Simulation summary

We ran BLYP on Sb substituting for Ti in A15 Ti3Ir [Pm-3n] (1 in 24) and found that its density of states N(E) averaged over approximately EF ± 0.4 eV is 1.290 states/eV per atom.

When neutral O_i in orthorhombic ScHfPt [No. 62] (supercell size: 24 atoms, reference: pure elements) is calculated with DFT-PBEsol, the defect formation energy is -3.6 eV.

When trigonal Ir3RhAl6 [No. 156] is calculated with vdW-DF2, the density of states N(E) averaged over approximately EF ± 0.4 eV is 0.501 states/eV per atom.

We ran DFT (r2SCAN) on Pt_Ni in cubic Cr3Ni [No. 223] (1-in-8 replacement) and found that its substitutional energy is -0.4 eV.

When monoclinic Ba2CaLa3Ge3Sn3 [No. 5] is calculated with DFT (r2SCAN), the D_calc is 5.751 g/cm^3, the average distance from each atom to its closest neighbor is 3.044 Å, the unit-cell parameter a is 9.943 Å, the b-axis length is 11.92 Å, the cell parameter along the c axis is 6.514 Å and the cell angle beta (conventional cell) is 102.4 °.

We ran DFT-PBEsol on a neutral Pt-on-Ge antisite in Zr6PtGe2 [P31m] (27-atom cell, from the pure elements) and found that its defect formation energy is 0.7 eV.

We ran DFT (r2SCAN) on the (10-11) surface of trigonal Eu2O2S [No. 164] (5.9 Å thin film) and found that its magnetic moment per atom is 2.4 μB per atom.

We ran DFT (r2SCAN) on a (110) film of Ag3CuAl2 (about 9 Å thick (on the ordered crystal's own axes), with Pt for the outermost Ag) and found that its theoretical bandgap is 0.0 eV.